thallium(I) hexachloroosmate(IV) (I4/mmm) by r2SCAN+rVV10 -> fraction of thallium s states at the valence band edge 3 %
CsTl2ScCl6 (F-43m) by r2SCAN+rVV10 -> fraction of thallium s states at the valence band edge 42 %
thallium calcium bromide (Pnma) by r2SCAN+rVV10 -> fraction of thallium s states at the valence band edge 25 %